formula  symmetry  case  experimental value  method  remark  result
CuAu-ordered copper indium sulfide  P-4m2, tetragonal  -  CuInS2 (chalcopyrite): band gap 1.5 eV (direct, rounded value)  GW (G0W0 from r²SCAN)  -  computed bandgap 0.94 eV
Co5NiPt6  Immm  -  -  r²SCAN + SOC  -  magnetocrystalline anisotropy constant 1.94 MJ/m³; magnetocrystalline anisotropy energy 0.32 meV per magnetic atom; anisotropy field 4.9 T; κ (magnetic hardness) 1.57; BH_max limit 197 kJ/m³
B2F8Ge  C2, monoclinic  -  -  r²SCAN+rVV10  -  one-dimensional rms displacement of Ge atoms at 0 K 0.051 Å; one-dimensional rms displacement of B atoms at 0 K 0.059 Å; one-dimensional rms displacement of F atoms at 0 K 0.069 Å
CsF3OV  Pbam, orthorhombic  T = 300 K  -  r²SCAN+U  -  upper cut-off frequency enclosing 50% of the integrated spectral thermal conductivity κ(ω) for 100 nm grains 106 cm⁻¹
GeO8Ti3  C222, orthorhombic  O vacancy (VO), Wyckoff site 4h, x = 0, y = 0.3, z = 0.5  -  DD-RSH-CAM  further charges may be stable  (+2/+1) charge transition level below the CBM 0.62 eV; (+1/0) charge transition level above the VBM 5.02 eV; (+1/0) charge transition level below the CBM 0.06 eV
CuAu-I AlAs2Ga  -  Al self-interstitial (Al_i), under the most favorable growth conditions for the defect  -  r²SCAN with HSE06 band edges  further charges may be stable  formation energy E_f of the defect with charge +1 for a Fermi level at the top of the valence band 1.58 eV
K2S5Sn2  C2/c, monoclinic  -  -  r²SCAN+rVV10 and r²SCAN  -  electron-polaron mass m_pol 0.74 mₑ
F7Mn2Rb3  I4/mmm, tetragonal  -  -  r²SCAN + SOC  -  Mn orbital moment for magnetization along the c axis 0.002 μ_B; orbital moment μ_L of Mn with magnetisation parallel to [1 −1 0] 0.002 μ_B
Al3Hf3IrPd2  P-62m, hexagonal  iridium-193 Mössbauer spectra  -  r2SCAN  -  nuclear quadrupole splitting of Ir 1.89 mm/s; EFG tensor eigenvalue V_zz for Ir 12.3 ×10²¹ V/m²; Ir quadrupolar asymmetry parameter η_Q 0.00
Lu5Si3 on top of AlGaN2(000-1)  -  -  -  r2SCAN  -  interface energy per unit area 0.18 J m⁻²
Ba2CdIrO6  Fm-3m, cubic  iridium-193 Mössbauer spectra  -  r2SCAN  -  nuclear quadrupole splitting of Ir 0.00 mm/s; EFG tensor eigenvalue V_zz for Ir 0.031 ×10²¹ V/m²; Ir quadrupolar asymmetry parameter η_Q 0.00
FeMn3  Pmmm, orthorhombic  -  -  r²SCAN + SOC  -  orbital contribution to the Fe magnetic moment with spins oriented along the a axis 0.043 μ_B; m_orb(Fe) for M ∥ b 0.041 μ_B
ZrAs2  Pnma  -  -  HSE06 + SOC  -  undoped c-axis Seebeck coefficient at 900 K -10 μV K⁻¹
AlInS3  Cmc2_1, orthorhombic  -  -  r²SCAN+rVV10  -  S a-axis RMS displacement at 298 K 0.093 Å; rms displacement of S along the b axis at 298 K 0.107 Å; √⟨u_c²⟩ of S at 298 K 0.094 Å
Au2Zn3Zr  P6/mmm, hexagonal  -  -  r2SCAN  -  Au NQCC (absolute value) 138 MHz; highest zero-field quadrupole resonance frequency of the Au nuclei 69.0 MHz
AuGa2 on top of β-Ga2O3(001)  -  -  -  r²SCAN with HSE06 band edges  this method failed its lab check  n-type SBH 1.00 eV
CdCuGaS3  Cm, monoclinic  -  -  r2SCAN  -  polaron-renormalised hole mass 0.91 mₑ
Ruddlesden-Popper Sr2HfO4  I4/mmm  Hf on Sr's site, in the growth that favours it most  -  r²SCAN with HSE06 band edges  further charges may be stable; The perfect crystal gains by a distortion that a defect or a carrier set off in another calculation, so it is probably unstable at 0 K, and these numbers are for the undistorted form; From another starting structure this defect rearranged the whole cell, so a lower form exists, its energies are upper limits, and its levels may be wrong  formation energy (E_F = E_g/2) -0.84 eV
chalcopyrite copper indium telluride  -  In vacancy (VIn)  -  HSE06  further charges may be stable  (−2/−3) charge transition level above the VBM 0.67 eV; (−2/−3) charge transition level below the CBM 0.36 eV
tin selenohypodiphosphate (Sn2P2Se6)  P2_1/c, monoclinic  -  -  r²SCAN + SOC  The undoped crystal's own electrons and holes change the coefficient by 10 μV/K or more up to 10¹⁸ per cm³ at 900 K, and the second set's often at heavier doping and lower temperature too. Those values hang on the gap, and on giving electrons and holes the same relaxation time. r2SCAN usually makes a gap too narrow. HSE06 gives these bands a gap of 1.67 eV  intrinsic conductivity per unit relaxation time (σ/τ) at T = 600 K 2.3e-05 ×10¹⁸ per Ω m s
CoFrO2  Cmcm, orthorhombic  -  -  r2SCAN  -  mean-field estimate of the ordering temperature 372 K; Curie–Weiss θ -366 K; magnon bandwidth W 104 meV; maximum spin wave speed c_max 43 km/s; velocity of the slowest spin waves 1.6 km/s
Ag5S4Sb  Cmc2_1, orthorhombic  r2SCAN-optimized structure  band gap 1.6 eV (stephanite)  G0W0 from r²SCAN  -  computed bandgap 1.61 eV
rhombohedral lanthanum aluminate  -  Al vacancy paired with a Sr substitutional on La (VAl–SrLa)  -  r2SCAN  a level of Sr_La–v_Al may be missing  metastable (−1/−2) charge transition level above the VBM 0.67 eV; metastable (−2/−3) charge transition level above the VBM 0.35 eV; metastable (−3/−4) charge transition level above the VBM 0.49 eV
BCa2N2  I4/mmm, tetragonal  -  -  r2SCAN  -  T_vis of a 10 nm film 69 %